[DFT-r2SCAN] near-interface H-decorated P_Si defect in the polar-face SiO2/4H-SiC stack, 5.8 Å deep in 4H-SiC, interface 1, Si-face (0001) 4H-SiC/SiO2 (remark: one site in one model; a metastable level in HSE06; the passivant doesn't stay bonded at the defect; the same calculation in HSE06 missed its lab check): ε(+2/+1) − E_VBM, 4H-SiC = 1.58 eV, ε(+1/0) − E_VBM, 4H-SiC = 0.42 eV
[DFT-r2SCAN] carbon interstitial (C_i) in the vicinity of the Al2O3–4H-SiC(0001) interface, 1.0 Å into the amorphous Al2O3 from interface 1, the Si face, (0001), of 4H-SiC against Al2O3, bonded to 1 O + 1 Si at charge +2, bonded to 1 Al + 1 H + 1 O + 1 Si at charge -2 (remark: one site in one model; the glass itself may hold the carrier; includes a wider rearrangement of the stack; the defect moves or rebonds away from this site; not converged with the cell's size; the same calculation in HSE06 missed its lab check): ε(-1/-2) − E_VBM, 4H-SiC = 2.23 eV